Simulation summary

Crystal; Space group; Method; Formation energy from the elements [eV atom⁻¹]
K2LiSbO4; I-4, No. 82; r²SCAN; -1.8
lanthanum gold gallium silicide La2Au4Ga3Si; P-4m2, No. 115; r²SCAN; -0.7
Ag5SeO6; C2/m; r²SCAN; -0.3
scandium titanium antimonide Sc4TiSb5; I4/mmm, No. 139; r²SCAN; -1.0
Ti-V-Pt compound Ti2VPt9; P4/mmm, No. 123; r²SCAN; -0.8
Pd-Pt-Cu compound Pd4Pt4Cu; I4/mmm, No. 139; r²SCAN; -0.1
La6Bi2AsSe3; C2/m, No. 12; r2SCAN+rVV10; -1.9
Ca2MgIr2; C2/c; r²SCAN; -0.4
C17H16ClN3O2; P-1, No. 2; r2SCAN+rVV10; -0.1
Sc-Ir-Ga compound ScIrGa2; P2_1/m, No. 11; r²SCAN; -0.8
RaIF; P4/nmm; r2SCAN+rVV10; -3.2
Y-Ga-Al compound Y3Ga2Al3; Cmcm, No. 63; r²SCAN; -0.6